DFT results

Compound  Symmetry  Theory  Volume [Å3/atom]
V₃Zr₁₀Ge  P6₃/mmc, #194  DFT (PBE)  20.9
ScIn₃O₆  R32, #155  MACE-MPA-0 (machine-learned potential)  12.9